First-principles data

[DFT (r2SCAN)] AgCu5 (Cmmm), (010) facet, film thickness 5.5 Å: mean distance to the nearest neighbour = 2.608 Å, distance between the film's outermost nuclei = 3.699 Å, shortest distance between two atoms = 2.608 Å
[DFT (r2SCAN)] cadmium diarsenide (P21/c), (001) facet, film thickness 12.3 Å: mean distance to the nearest neighbour = 2.468 Å, distance between the film's outermost nuclei = 11.06 Å, shortest distance between two atoms = 2.287 Å
[DFT (PBEsol)] V (Im-3m), (001) surface, 8.9 Å film: mean distance to the nearest neighbour = 2.494 Å, distance between the film's outermost nuclei = 7.066 Å, shortest distance between two atoms = 2.465 Å
[DFT (r2SCAN)] SrAu2ZnGa (I-4m2), (100) surface, 8.6 Å film: mean distance to the nearest neighbour = 2.722 Å, distance between the film's outermost nuclei = 6.536 Å, shortest distance between two atoms = 2.567 Å
[r²SCAN+D3(BJ)] Ag2BrCl3 (Pm), two-dimensional structure, 5-layer slab: mean distance to the nearest neighbour = 2.487 Å, height between the outermost atoms = 25.72 Å, mean spacing of the layers = 5.650 Å
[hybrid DFT (HSE06)] InGaTe3 (P21/c), (001) facet, film thickness 22.1 Å: mean distance to the nearest neighbour = 2.641 Å, distance between the film's outermost nuclei = 21.40 Å, shortest distance between two atoms = 2.502 Å
[DFT (r2SCAN)] Mn5FeCo6 (Cmmm), (010) facet, film thickness 17.9 Å: mean distance to the nearest neighbour = 2.449 Å, distance between the film's outermost nuclei = 16.16 Å, shortest distance between two atoms = 2.432 Å
[DFT (r2SCAN)] Mg2La3Pt2AuIn (Amm2), (010) facet, film thickness 6.6 Å: mean distance to the nearest neighbour = 2.864 Å, distance between the film's outermost nuclei = 5.277 Å, shortest distance between two atoms = 2.819 Å